Computed values

MoPt (space group P4/mmm, no. 123) by DFT-r2SCAN → shear modulus 160 GPa, Young's modulus E 404 GPa, Poisson's ratio ν 0.26, D_calc 15.9 g/cm³, bulk modulus (K) 285 GPa, universal anisotropy factor A_U 1.1 [expt.: MoPt (phase not stated): density = 15.7 g/cm³ (approximate)]
Ba4BiSbAt2 (space group P2/m) by r2SCAN+rVV10 → cell volume per atom 47 Å³ per atom